Calculated properties

Crystal; Symmetry; Method; Result; experiment
MnCu₂KCl₆; C2/c; r²SCAN+U+rVV10; V/N 24.9 Å³/atom; -
MgBaSi; Pnma; DFT (r2SCAN); "shear modulus 22.3 GPa; Young's modulus of elasticity 55.0 GPa; Poisson coefficient 0.23; theoretical density 3.76 g/cc; K 29.2 GPa; A^U 3.8"; MgBaSi (anti-PbFCl type, P4/nmm): density 3.81 g/cm³ (directly measured density)